Within optPBE-vdW, GeS₂ (Fdd2, orthorhombic) is found to have a theoretical band gap Eg of 2.39 eV. In experiments on GeS2 (amorphous), the optical gap is 3.2 eV (298 K, approximate).
LiReO3 (R3c) was studied in PBEsol, where its mean atomic volume equals 10.0 Å^3/atom.
Substitutional tellurium on the sulfur site (Te_S) (site 4 of 4) in a sheet of Hf₃TiS₄Se₄ (1/12 substitution) was studied in sX-LDA (remark: doubtful), where its IP equals 6.30 eV.
CsAg₃Se₂(100) (C2/m, monoclinic) (film 7.6 angstroms in thickness) was studied in sX-LDA, where its theoretical smallest direct gap equals 1.207 eV.
Substitutional molybdenum on the strontium site (Mo_Sr) in tetragonal SrHfO₃ (I4/mcm, tetragonal) (1/8 substitution) was studied in PBEsol (remark: doubtful: the cell's symmetry or starting geometry may have kept it from a lower structure), where its ΔE_sub equals 8.17 eV.
Within vdW-DF3-opt2, Sn₂Ge₇Si₃ (Cm, monoclinic) (remark: doubtful: it includes the strain energy of another functional's geometry) is found to have an E_form of 0.10 eV/atom.
Within r²SCAN+SOC, UAs(110) (Pm3̄m, cubic) (film 7.3 angstroms in thickness) is found to have a D(E) averaged from about 0.2 eV below to about 0.2 eV above EF of 0.928 states/eV per atom, a maximum local spin moment of 2.774 μ_B and a maximum absolute local orbital moment of 1.183 μ_B.
UV₂O₆ (C2/m, monoclinic) was studied in r2SCAN (remark: doubtful), where its theoretical band gap Eg equals 0.00 eV.
TaO2 (P21/c) was studied in MACE-MPA-0 (machine-learned potential), where its E_form equals -2.76 eV/atom.
Within PBEsol, Sc₆NiGa₅ (Cmmm, orthorhombic) is found to have a mean atomic volume of 17.7 Å^3/atom.
HfNiGe (F4̄3m, cubic) was studied in SevenNet-l3i5 (machine-learned potential), where its mean atomic volume equals 17.0 Å^3/atom.
Within r²SCAN+SOC, NiAs-type IrSb(112̄0) (film 6.0 angstroms in thickness) is found to have a workfunction of 4.89 eV.
A (001) slab of MgScPt (ca. 8 Å thick, in the ordered crystal's own setting, outermost Sc sites occupied by Hf) was studied in HSE06, where its theoretical band gap Eg equals 0.00 eV.
Within r2SCAN, MgAg₂GeS₄ (I4̄, tetragonal) is found to have a conduction-band effective mass of 0.22 mₑ.
Within r²SCAN+rVV10, SrBiO₂Br(110) (P2₁/m, monoclinic) (film 10.8 angstroms in thickness) is found to have a surface energy γ of 0.56 J m-2.
Within r2SCAN, a neutral Pt-on-Cu antisite (site 2 of 3) in PtCu6 (R-3m) (28-atom cell) is found to have a D(E) averaged from about 0.4 eV below to about 0.4 eV above EF of 0.304 states/eV per atom.
Within r²SCAN+SOC, CsVCl₆(010) (C2/m, monoclinic) (film 6.9 angstroms in thickness) (remark: doubtful: it includes the strain energy of another functional's geometry) is found to have a surface energy γ of 0.05 J m-2.
Within r²SCAN+rVV10, HfSn₃Te₄ (I4mm, tetragonal) is found to have a mean atomic volume of 30.5 Å^3/atom.
Within BEEF-vdW, La₄InSnGe₄ (P4/m, tetragonal) is found to have a D(E) averaged from about 0.4 eV below to about 0.4 eV above EF of 0.497 states/eV per atom.
Within BEEF-vdW, the (010) surface of GeSiCSn (Pmm2) (13.2 Å film) is found to have a D(E) averaged from about 0.2 eV below to about 0.2 eV above EF of 0.203 states/eV per atom.
Within r2SCAN, substitutional titanium on the vanadium site (Ti_V) in CaV₂O₄ (Cmcm, orthorhombic) (1/12 substitution) is found to have a D(E) averaged from about 0.4 eV below to about 0.4 eV above EF of 0.399 states/eV per atom, a spin polarization near the Fermi level of 86.90 %, a total magnetic moment per cell of 22.64 μ_B and a maximum local spin moment of 1.868 μ_B.
Within PBEsol, a neutral cobalt vacancy (V_Co) (next to 2 Ag, 4 Co and 6 Cu) in Co₃Ag₂Cu₃ (Cm, monoclinic) (periodic cell with 24 atoms) is found to have a D(E) averaged from about 0.4 eV below to about 0.4 eV above EF of 0.998 states/eV per atom, a spin polarization near the Fermi level of -66.75 %, a total magnetic moment per cell of 13.37 μ_B and a maximum local spin moment of 1.717 μ_B.
A neutral titanium vacancy (V_Ti) in ZrTiTe₄ (P2/m, monoclinic) (48-atom supercell, referenced to the pure elements) was studied in rVV10, where its E_f equals 3.23 eV.
Within PBEsol, the (10-11) surface of V3Ru2Ga2 (R-3m) (3.6 Å film) is found to have a surface energy γ of 2.81 J m-2.